DFT results

GeTi3O8 (P312), -4.5% strain along [0001], no Poisson relaxation by PBEsol → strain energy 11.33 meV atom⁻¹, axial stress under uniaxial loading (tensile positive) -3.459 GPa
NbSi3C2Ge2 (P3m1) by PW91 → density of states N(E) averaged over approximately EF ± 0.4 eV 0.383 states/eV per atom
ordered Ni3Ga0.5Al0.5 (P4/mmm), pressurized to 4.5 GPa by PBE → density of states N(E) averaged over approximately EF ± 0.2 eV 0.770 states/eV per atom, electron spin polarization in an energy window around EF -48.89 %, largest atomic spin magnetic moment 0.266 μB
GaSe, nanosheet, uniaxial strain of +1% parallel to the shortest primitive vector by r2SCAN → conduction band minimum below the vacuum level 3.7 eV